Computed values

VMnBe4 (P-3m1) was studied in r²SCAN, where its bulk modulus B equals 124 GPa.

LiMg3Mn2Te6 (P1) was studied in r²SCAN, where its ρ equals 4.08 g cm⁻³, its energy relative to competing phases equals 63 meV atom⁻¹, its cohesive energy per atom equals 3.05 eV atom⁻¹ and its density of states at the Fermi level equals 0.32 per eV per atom.

KRuO3 (Pn-3) was studied in r²SCAN, where its computed bandgap equals 0.47 eV.

KCr5S8 (C2/m) was studied in r²SCAN, where its total magnetic moment per atom equals 0.00 μB/atom.

Within r2SCAN+rVV10, BaSiH2 (Pnma) is found to have a total magnetic moment per atom of 0.00 μB/atom.

MgV7O8 (Fm-3m) was studied in r²SCAN, where its maximum local magnetic moment equals 2.14 Bohr magnetons, its magnetization equals 0.00 T and its energy of the lowest non-ferromagnetic order relative to the ferromagnetic state equals -392 meV per magnetic atom.

Within DD-r2SCANH with spin-orbit coupling, Cu2AlBS4 (I-4) is found to have a computed bandgap of 3.15 eV.

Na3Nb5O10 (Amm2) was studied in r²SCAN, where its total magnetic moment per atom equals 0.00 μB/atom.